Computed values

Mo1 N4 Zn3 (Pmn2_1) was studied in r²SCAN (remark: signs depend on the cell's orientation), where its piezoelectric constant e15 equals 0.12 C/m2, its piezoelectric constant e24 equals 0.29 C/m2, its piezoelectric constant e31 equals 0.34 C/m2, its piezoelectric constant e32 equals 0.24 C/m2 and its piezoelectric constant e33 equals -0.65 C/m2.

Ga2 Ru1 (Fddd) was studied in HSE06, where its electronic dielectric constant equals 22.6, its refraction index equals 4.76, its Δn equals 0.791, its normal-incidence reflectivity from ε_∞ equals 0.426 and its electronic part of the polarisability (α_el) equals 8.80 Å³ per formula unit.

Nb3 S4 (P6_3/m) was studied in r²SCAN, where its λ_ep equals 0.79, its share of the total EPC constant due to the three lowest-frequency phonon branches equals 24 %, its superconducting critical temperature T_c equals 7.4 K, its T_c (anisotropic) equals 8.6 K, its T_c^McMillan equals 8.0 K and its Tc (Allen-Dynes) equals 8.3 K. Measurements on it find a superconducting temperature of 4 K (single crystal).

Within r2SCAN+rVV10, BaYAgTe2Se (Cmcm) is found to have an averaged Ag self-IFC of 57 N/m, an averaged Ba self-IFC of 56 N/m, an averaged Y self-IFC of 89 N/m, an averaged Te self-IFC of 84 N/m and an averaged Se self-IFC of 92 N/m.

Cd1 Mg1 Se2 (Cm) (T/K = 300) was studied in r2SCAN+rVV10, where its frequency at which the normalised accumulated lattice thermal conductivity for 100 nm crystallites reaches 50% equals 42 cm-1 and its frequency at which the normalised accumulated lattice thermal conductivity for 100 nm crystallites reaches 90% equals 105 cm-1.

CdInPS (R3m) was studied in HSE06+SOC, where its intrinsic carrier concentration at 900 K equals 1.3e+15 per cm³.

Cr4 Se8 Sn1 (F-43m) (T/K = 300) was studied in r²SCAN, where its frequency at which the normalised accumulated lattice thermal conductivity for 100 nm crystallites reaches 50% equals 49 cm-1 and its frequency at which the normalised accumulated lattice thermal conductivity for 100 nm crystallites reaches 90% equals 98 cm-1.

Au1 Ge1 La1 (P6_3mc) was studied in r²SCAN, where its percentage change in lattice constant a for a volume change of 1% equals 0.18 and its percentage change in lattice constant c for a volume change of 1% equals 0.64.

Ba1 Sb2 Zn2 (Pnma) was studied in HSE06+SOC, where its thermoelectric power of the undoped crystal parallel to the c axis at 300 K equals 9 μV/K, its thermoelectric power of the undoped crystal parallel to the c axis at 600 K equals 25 μV/K and its thermoelectric power of the undoped crystal parallel to the c axis at 900 K equals 40 μV/K.

FeF4 (P21/c) was studied in r2SCAN+U+rVV10 (remark: without LO-TO splitting), where its highest-frequency Γ mode without LO–TO splitting equals 781 cm-1.

K3 P11 (Pbcn) was studied in r2SCAN+rVV10, where its maximum phonon frequency equals 464 cm-1, its ω_LO,max at Γ equals 464 cm-1, its phonon band centre equals 243 cm-1, its Debye characteristic temperature from the first moment of the phonon spectrum equals 467 K, its maximum phonon gap width Δω_max equals 47 cm-1 and its ZPVE equals 45.3 meV/atom.

Within r²SCAN, MgAgAs-type LuNiSb (T/K = 300) is found to have an ω at 50% κ_ph accumulation of 62 cm-1 and an ω at 90% κ_ph accumulation of 146 cm-1.

Within r²SCAN, scheelite-type barium tungsten oxide (T/K = 600) is found to have a lattice thermal conductivity along the a axis within a single 100 nm grain of 1.3 W m-1 K-1, a b-axis lattice thermal conductivity of a single 100 nm grain of 1.3 W m-1 K-1 and an intragranular κ_lat along the c axis (grain size 100 nm) of 1.1 W m-1 K-1.

Fe2 In1 O6 Sn1 (P1) was studied in r2SCAN+U, where its vibrational free energy at 50 K equals 63 meV/atom, its vibrational free energy at 100 K equals 62 meV/atom, its vibrational free energy at 200 K equals 54 meV/atom, its vibrational free energy at 298 K equals 38 meV/atom, its vibrational free energy at 600 K equals -48 meV/atom and its vibrational free energy at 1000 K equals -218 meV/atom.

Within HSE06, the Si(2p3/2) photoemission peak of orthorhombic dibarium silicate (Pnma) is found to have a binding energy relative to the valence band maximum of 97.66 eV.

scandium monogermanide (ScGe) (Cmcm) was studied in r²SCAN, where its λ_ep equals 0.27, its share of the total EPC constant due to the three lowest-frequency phonon branches equals 35 %, its superconducting critical temperature T_c equals 0.00 K, its T_c (anisotropic) equals 0.00 K, its electronic heat capacity coefficient renormalised by electron-phonon coupling equals 2.8 mJ/(K² mol of formula units) and its DOS at E_F summed over both spin channels equals 0.47 per eV per atom.